First-principles data

Compound & Symmetry & Case & Functional & Remark & Result \\
\hline
Mg$_2$HfZrRh$_2$Ga$_2$ & #115 & - & rSCAN & doubtful: it includes the strain energy of another functional's geometry & energy of mixing ΔE$_{mix}$ (reference states: MgHfRhGa and MgZrRhGa, both in space group F$\bar{4}$3m) -0.581 meV atom⁻¹ \\
NbCoTe$_2$ & #64 & 2D slab, 2-layer & PBEsol & - & vacuum work function 4.34 eV \\
Mg$_5$La$_6$Ag(010) surface & #65 & thickness t = 16.5 Å & r²SCAN & - & vacuum work function 3.12 eV \\
uranium tetraaluminide (UAl$_4$) & #74 & (100) facet, thickness t = 6.5 Å & SevenNet-l3i5 (machine-learned potential) & not the ground state & E$_{surf}$ 1.21 J m-2 \\
Fe11Co5 & P4/mmm & neutral Fe vacancy (site 1 of 4), 32-atom cell & PBEsol & - & density of electronic states g(E) within roughly 0.4 eV on either side of the Fermi level 0.671 states/eV per atom; spin polarization near the Fermi level -14.15 %; total magnetic moment per cell 70.72 μB; highest spin magnetic moment among all atomic sites 2.736 μB \\
Pd$_3$Au$_4$Cu & #12 & - & PET-MAD-S 1.6 (machine-learned potential) & - & lowest Γ-point phonon frequency excluding acoustic modes (imaginary reported as negative) 60.33 cm⁻¹ \\
MgZnSe2 & Cmmm & - & r²SCAN & - & harmonic average of the effective mass of holes over crystal directions 0.671 mₑ \\
BaCa3Zn2N2Sb2 & Pm & - & optB88-vdW & doubtful: the gap is so narrow that the bands may be inverted & harmonic average of the effective mass of holes over crystal directions 0.188 mₑ \\
calcium monoaluminate (CaAl$_2$O$_4$) & #11 & Rh$_{\mathrm{Ca}}$ center, on 1 of 4 sublattice sites & PBEsol & - & total magnetic moment per cell 3 μB; highest spin magnetic moment among all atomic sites 2.147 μB \\
ordered W$_{0.625}$Mo$_{0.375}$ & #155 & - & r²SCAN & - & a-axis lattice constant 7.134 Å; unit-cell edge length c 8.734 Å; mass density 15.62 g/cm³; mean nearest-neighbour distance 2.596 Å; shortest interatomic distance 2.522 Å \\
CoPt$_3$(11$\bar{2}$0) surface & #166 & thickness t = 4.1 Å & HSE06 & - & density of electronic states g(E) within roughly 0.2 eV on either side of the Fermi level 0.303 states/eV per atom; spin polarization near the Fermi level -20.94 %; highest spin magnetic moment among all atomic sites 2.473 μB \\
TiRuIrSn & I-4m2 & neutral Ir-on-Ru antisite, 32-atom cell & r2SCAN-L & - & density of electronic states g(E) within roughly 0.4 eV on either side of the Fermi level 0.363 states/eV per atom \\